Within r²SCAN+U, GaZrMoO₆ (space group P4₂nm) is found to have a 4d-projected electron count per Mo site in the occupied bands of 3.4, a normalized first moment of the occupied Mo 4d projected density of states about the VBM of -4.12 eV, a 2p-projected electron count per O site in the occupied bands of 4.9 and a normalized first moment of the occupied O 2p projected density of states about the VBM of -3.11 eV.
Mg₄GeSi (space group R-3m) was studied in r²SCAN, where its ΔE_f equals -0.28 eV/atom.